Simulation summary

crystal, space group, case, functional, remark, result
Ag-Cu compound AgCu7, I4/mmm, "(100) face, 5.5 Å thin film", r²SCAN, -, calculated energy band gap 0.0 eV
Cs2SrZn2Se4, C2/m, -, PET-OMAD-S (machine-learned potential), -, mean atomic volume 30 A^3/atom
Mg3Zn2Sn, P4/mmm, "(110) surface, 9.4 Å film", r²SCAN+SOC, doubtful: it includes the strain energy of another functional's geometry, specific surface energy 0.7 J m⁻²
CuSn2As3, Cc, "(010) surface, 6.2 Å film", GGA-PBEsol, -, workfunction 4.8 eV
Ir-Co-Ni-Al compound IrCoNi2Al4, I4mm, -, SCAN, -, average DOS within approximately ±0.4 eV of the Fermi level 0.473 states/eV per atom
Ba-Zn-Ga compound BaZn3Ga, I4mm, "(100) face, 6.7 Å thin film", LDA, doubtful, average DOS within approximately ±0.2 eV of the Fermi level 0.669 states/eV per atom
Ba4SbTe2Cl, I4/mmm, "(100) surface, 13.7 Å film", GGA-PBEsol, -, electron affinity χ 2.7 eV
Cu-Ga-Al compound Cu5GaAl2, I4/mmm, "(100) face, 6.3 Å thin film", r²SCAN, -, mean NN distance 2.495 Å; film thickness measured between the outermost atomic centers 4.548 Å; shortest interatomic contact 2.484 Å